First-principles data

HIrS$_{2}$ (space group R3m) by PBEsol -> volume per atom 16.0 A^3/atom